Simulation summary

A C atom (in C5HF6O2; bonded to H and 2 C) of reacted hexafluoroacetylacetone (enol) (split into C5HF6O2 (on Hf) and H (on O)) on aminated monoclinic HfO2(001), with 3.8 bridging NH2 and 3.8 bridging OH per nm² (coverage 0.95 per nm²) was studied in HSE06 ΔSCF on r2SCAN+rVV10 geometries (remark: its lab check passed, but had no case like this; the surface is metastable, as it has a lower form; other products may be lower), where its BE(C 1s) relative to E_vac of the surface prior to adsorption (single-line experimental calibration) equals 289.29 eV.
A surface C atom (bonded to 3 H, and to N of the adsorbate; 2.1 Å above the adsorbate-free surface's top heavy atom) beside reacted SiMe3(NMe2) (split into C3H9Si (on O) and C3H9N (with CH3 from the slab, with no bond to the surface)) on (101) facet of SiO₂ in the α-cristobalite phase capped with 4.9 OCH₃ per nm² (adsorption density 0.61 nm⁻²) was studied in r2SCAN ΔSCF on r2SCAN+rVV10 geometries (remark: its lab check passed, but had no case like this; other products may be lower), where its BE(C 1s) relative to E_vac of the surface prior to adsorption (single-line experimental calibration) equals 290.34 eV.
Within r2SCAN ΔSCF on r2SCAN+rVV10 geometries, a C atom (in C3H7O; bonded to 3 H and C; one of 2 alike) of the adsorbed product of the step Ti(OiPr)4 → Ti(OiPr)3* + OiPr* on bare (101) surface of anatase TiO₂ (adsorption density 0.86 nm⁻²) (remark: its lab check passed, but had no case like this; the product may have lower forms) is found to have a BE(C 1s) relative to E_vac of the surface prior to adsorption (single-line experimental calibration) of 290.19 eV.
A C atom (bonded to O and Co, and to Ir of the surface; one of 3 alike) of intact adsorbed Co(CO)3(NO) on bare Ir(111) (coverage 0.98 per nm²) was studied in r2SCAN ΔSCF on r2SCAN+rVV10 geometries (remark: its lab check passed, but had no case like this; at best metastable, as a reacted form is lower), where its C 1s binding energy (referenced to the Fermi level, calibrated to one measured line) equals 285.94 eV.
A C atom (bonded to 3 H and N; one of 3 alike) of intact adsorbed AlH3(NMe3) on hydroxylated alpha-phase Al₂O₃ (0001) with 15.3 × 10¹⁴ bridging OH groups per cm² (adsorption density 0.73 nm⁻²) was studied in HSE06 ΔSCF on r2SCAN+rVV10 geometries (remark: its lab check passed, but had no case like this), where its BE(C 1s) relative to E_vac of the surface prior to adsorption (single-line experimental calibration) equals 290.89 eV.
A C atom (bonded to 3 H and Ga; C-Ga 1.98 Å) of intact adsorbed GaMe3 on ZrO₂(1̄11) (monoclinic, hydroxylated, bridging OH at 4.5 nm⁻²) (adsorption density 0.75 nm⁻²) was studied in HSE06 ΔSCF on r2SCAN+rVV10 geometries (remark: its lab check passed, but had no case like this; a bond of the surface opens), where its BE(C 1s) relative to E_vac of the surface prior to adsorption (single-line experimental calibration) equals 287.87 eV.